r2SCAN meta-GGA predicts that an In atom (neighbours O at 2.15, 2.17, 2.18, 2.19 and 2.20 Å; nearest metal Ga at 3.06 Å; 4.1 Å from the defect) at an O vacancy (charge +1; the missing O was bonded to 1 In and 2 Ga; nearest metals In at 1.6 Å, Ga at 2.6 Å, Ga at 3.1 Å, Zn at 3.3 Å and Ga at 3.4 Å) in amorphous In-Ga-Zn oxide (In:Ga:Zn = 1:4:1) (remark: not checked against measurements; a learned potential made the glass; this method's Ga and In couplings were 30 to 70% too small in two measured radicals; the isotropic part lacks core polarization; this form is never the stable one in HSE06) has an isotropic part of the ¹¹⁵In hyperfine tensor of 136 MHz, a weakest principal hyperfine coupling to the indium-115 nucleus of 136 MHz, a ¹¹⁵In HFCC (intermediate-magnitude principal component) of 136 MHz and a largest-magnitude principal value of the ¹¹⁵In hyperfine tensor of 137 MHz.

LAK on r2SCAN geometries gives an In atom (neighbours O at 2.09, 2.13, 2.16, 2.19 and 2.24 Å; nearest metal Zn at 2.97 Å; 3.26 Å from the defect) at interstitial H (charge 0; as H on metal; nearest metals Zn at 1.6 Å, Zn at 1.8 Å, In at 2.7 Å, Zn at 2.9 Å and Zn at 2.9 Å) in indium zinc oxide (amorphous, 1 In per 5 Zn) (remark: a learned potential made the glass; the structure isn't a minimum in HSE06; the isotropic part lacks core polarization; this form is never the stable one in HSE06) an isotropic part of the ¹¹⁵In hyperfine tensor of -52.9 MHz, a weakest principal hyperfine coupling to the indium-115 nucleus of -51.7 MHz, a ¹¹⁵In HFCC (intermediate-magnitude principal component) of -53.1 MHz and a largest-magnitude principal value of the ¹¹⁵In hyperfine tensor of -53.9 MHz.

HSE06 on r2SCAN geometries gives an In atom (neighbours O at 2.07, 2.10, 2.13, 2.19, 2.20 and 2.30 Å; nearest metal In at 3.17 Å; 2.67 Å from the defect) at interstitial H (charge 0; as H on metal; nearest metals Ga at 1.9 Å, Ga at 2.5 Å, In at 2.7 Å, Ga at 2.7 Å and In at 2.7 Å) in indium gallium oxide (amorphous, 1 In per 1 Ga) (remark: a learned potential made the glass; this method's Ga and In couplings were 30 to 70% too small in two measured radicals; the isotropic part lacks core polarization; this form is never the stable one in HSE06) an isotropic part of the ¹¹⁵In hyperfine tensor of -54.1 MHz, a weakest principal hyperfine coupling to the indium-115 nucleus of -53.4 MHz, a ¹¹⁵In HFCC (intermediate-magnitude principal component) of -54.2 MHz and a largest-magnitude principal value of the ¹¹⁵In hyperfine tensor of -54.8 MHz.

r2SCAN meta-GGA predicts that an In atom (neighbours O at 2.08, 2.09, 2.17, 2.22, 2.25 and 2.29 Å; nearest metal Zn at 3.13 Å; 5.13 Å from the defect) at interstitial H (charge 0; as H on metal; nearest metals Zn at 1.7 Å, Zn at 1.7 Å, Ga at 3.1 Å, Ga at 3.2 Å and Zn at 3.4 Å) in amorphous InGaZnO4 (remark: a learned potential made the glass; the structure isn't a minimum in HSE06; this method's Ga and In couplings were 30 to 70% too small in two measured radicals; the isotropic part lacks core polarization; this form is never the stable one in HSE06) has an isotropic part of the ¹¹⁵In hyperfine tensor of -27.4 MHz, a weakest principal hyperfine coupling to the indium-115 nucleus of -26.5 MHz, a ¹¹⁵In HFCC (intermediate-magnitude principal component) of -27.6 MHz and a largest-magnitude principal value of the ¹¹⁵In hyperfine tensor of -28.2 MHz.